r2SCAN meta-GGA predicts that the (0 1 1) surface of VFe4 (space group Fmmm) has a WF of 4.3 eV.
r2SCAN meta-GGA gives the (102) surface of WFeB (space group Pnma) a WF of 4.9 eV.
DFT (PBEsol) gives the (0 0 1) surface of ordered TiGe1.5Si0.5 (space group Pmma) a WF of 4.2 eV.
r2SCAN meta-GGA gives the (0 1 1) surface of trinickel boride (Ni3B) (space group Pnma) (spin polarization neglected) a WF of 4.8 eV.
r2SCAN meta-GGA predicts that the (0 1 1) surface of Zr3PbC (space group Cmcm) has a WF of 3.6 eV.
r2SCAN meta-GGA gives the (10-11) surface of BiInO2 (space group P63/mmc) a WF of 4.5 eV.
r2SCAN meta-GGA predicts that the (2 1 0) surface of VNiGe (space group Pnma) has a WF of 4.8 eV.
r2SCAN meta-GGA predicts that the (0 0 1) surface of ScRhSi (space group Pnma) has a WF of 3.0 eV.
r2SCAN meta-GGA predicts that the (110) surface of Pt7Ag (space group Fm-3m) has a WF of 5.2 eV.
r²SCAN+rVV10 gives the (1 0 3) surface of In2BiSe (space group I41/amd) a WF of 4.4 eV.
r²SCAN+rVV10 predicts that the (2-1-11) surface of Ti6ON2 (space group P-31m) has a WF of 4.1 eV.
r2SCAN meta-GGA predicts that the (100) surface of Ca7Ga3N2 (space group Cmmm) has a WF of 2.7 eV.
r2SCAN meta-GGA predicts that the (1 0 4) surface of Ti4MoIr3 (space group I4/mmm) has a WF of 3.9 eV.
r²SCAN+rVV10 gives the (10-12) surface of C14 YOs2 (space group P63/mmc) a WF of 3.6 eV.
r²SCAN+rVV10 predicts that the (10-13) surface of hcp Hf (space group P63/mmc) has a WF of 3.6 eV. In the lab, Hf (P63/mmc) shows a work function of 3.53 eV (Richardson plot, bulk metal, thermionic emission).
r²SCAN+rVV10 gives the (10-10) surface of La3MgBi5 (space group P63/mcm) a WF of 3.9 eV.